Formula	Space group	Method	Remark	Energy of mixing from W2IrCu and Mo2IrCu in the I4/mmm structure [meV/atom]
orthorhombic Mo3WIr2Cu2	C222, No. 21	TM	doubtful: it includes the strain energy of another functional's geometry	-2.618